Within DFT-HSE06, MgUF$_{5}$ in C2/c is found to have a calculated band gap of 2.55 eV.

Within r2SCAN+U, Ba3AgFe2O9 in P-3m1 is found to have a calculated band gap of 0.00 eV.

beta-niobium oxide phosphate in Pnma was studied in GW (G0W0 from r2SCAN), where its calculated band gap equals 4.30 eV.

Within r2SCAN+rVV10, NaCeTeSe in R3m is found to have a calculated band gap of 0.97 eV.

Within DFT-HSE06, Ca2AlMoO6 in P21/c is found to have a calculated band gap of 1.55 eV.

NiPt$_{3}$ in P4/mmm was studied in DFT-HSE06, where its calculated band gap equals 0.00 eV.

Within DFT-HSE06, CdInIO$_{6}$ in P-31c is found to have a calculated band gap of 2.86 eV.

Tl₃Sr₂US₆ (thallium strontium uranium sulfide) in C2/m was studied in DFT-HSE06, where its calculated band gap equals 2.30 eV.

BaZnSn$_{2}$S$_{6}$ in C2/c was studied in DFT-HSE06, where its calculated band gap equals 2.29 eV.

CsTmS$_{2}$ in R-3m was studied in DFT-HSE06 (remark: 4f levels left out), where its calculated band gap equals 3.00 eV.

LaPt$_{2}$In$_{2}$ in I4/mmm was studied in DFT-r2SCAN, where its calculated band gap equals 0.00 eV.

Within DFT-HSE06, Co$_{2}$Sn in Pnma is found to have a calculated band gap of 0.00 eV.

Within DFT-r2SCAN, Pd$_{7}$B$_{3}$ in P6$_{3}$mc is found to have a calculated band gap of 0.00 eV.

Ti$_{6}$ON$_{2}$ in P-31m was studied in DFT-HSE06, where its calculated band gap equals 0.00 eV.

Y2RhPt in Fm-3m was studied in DFT-r2SCAN, where its calculated band gap equals 0.00 eV.

Within DFT-r2SCAN, YRh2Sb in P21/m is found to have a calculated band gap of 0.00 eV.

Within DFT-HSE06, K$_{2}$YPuO$_{4}$ in P2/m is found to have a calculated band gap of 2.66 eV.

Within r2SCAN+rVV10, C$_{6}$H$_{5}$N$_{2}$NaO$_{6}$ in C2 is found to have a calculated band gap of 1.83 eV.

Within DFT-HSE06, CuVO$_{3}$F in P-1 is found to have a calculated band gap of 3.41 eV.

Within DFT-HSE06, Ta$_{3}$S$_{5}$ in P1 is found to have a calculated band gap of 0.00 eV.

Within DFT-HSE06, Tl$_{2}$PuF$_{6}$ in P4$_{2}$/mnm is found to have a calculated band gap of 3.31 eV.

Within DFT-HSE06, NbSeCl$_{3}$ in P2/c is found to have a calculated band gap of 1.81 eV.

NaLiCeF$_{6}$ in P-31c was studied in DFT-HSE06, where its calculated band gap equals 5.33 eV.

C14H14F6N2O6S2 in P-1 was studied in DFT-HSE06, where its calculated band gap equals 3.99 eV.

Within DFT-HSE06, MnPtS4 in C2/m is found to have a calculated band gap of 0.97 eV.

Within DFT-HSE06, ScCo$_{4}$Cu in F-43m is found to have a calculated band gap of 0.00 eV.

Sc$_{2}$Fe$_{2}$CP$_{2}$ in C2/m was studied in DFT-HSE06, where its calculated band gap equals 0.00 eV.

Ti$_{2}$VMo$_{6}$ in C2/m was studied in DFT-r2SCAN, where its calculated band gap equals 0.00 eV.

Within DFT-HSE06, Cs$_{2}$Ag$_{2}$TiSe$_{4}$ in C222 is found to have a calculated band gap of 2.12 eV.

PbCuSF in P4/nmm was studied in DFT-r2SCAN, where its calculated band gap equals 1.32 eV.

Within DFT-r2SCAN, Ra$_{2}$LuAmO$_{6}$ in Fm-3m is found to have a calculated band gap of 1.54 eV.

Cs$_{2}$LiNp$_{3}$O$_{12}$ in R-3m was studied in DFT-HSE06, where its calculated band gap equals 2.74 eV.